DFT results

Q: What does HSE06 give for Li on Al's site next to Si on Al's site in wurtzite AlN in P63mc (charge 0, spin 1/2, about C1 symmetry, nucleus: Al with 4 N at 1.87 to 1.91 Å, 1.89 Å from the atom with the most spin, the lower in isotropic coupling's size of 2 such)?
A: The quadrupole coupling eQVzz/h of ²⁷Al is 5.49 MHz, the field-gradient asymmetry η is 0.48, the net spin on the atom (in its Voronoi cell) is -0.003 electrons, the net s spin on the atom (in its PAW sphere) is -0.003 electrons, the net p spin on the atom (in its PAW sphere) is -0.005 electrons and the net d spin on the atom (in its PAW sphere) is 0.003 electrons.

Task: estimate the HSE06 result for a pair made of hafnium incorporated on the aluminum sublattice and an aluminum-site vacancy (Hf_Al–V_Al) in theta-aluminum oxide (charge +1, spin 3/2, on the Al site with 4 O at a mean 1.77 Å and the Al site with 4 O at a mean 1.77 Å, about Cs symmetry, nucleus: Al with 6 O at 1.81 to 2.01 Å, 3.51 Å from the atom with the most spin) (remark: the ground state is unsure).
Answer: quadrupole coupling eQVzz/h of ²⁷Al -6.45 MHz, field-gradient asymmetry η 0.64, net spin on the atom (in its Voronoi cell) -0.003 electrons, net s spin on the atom (in its PAW sphere) -0.003 electrons and net p spin on the atom (in its PAW sphere) -0.004 electrons